Calculated properties

When interstitial hydrogen near the interface between amorphous Al₂O₃ and bixbyite In₂O₃(001) (4.9 Å into the amorphous Al2O3 from interface 2, bonded to 1 O at charge +1, bonded to 2 Al at charge -1) is calculated with HISS (remark: one site in one model; a metastable level in HSE06; its depth differs with its charge; the same calculation in HSE06 missed its lab check), the 0/-1 ionization level above the VBM of bixbyite In₂O₃ is 2.97 eV.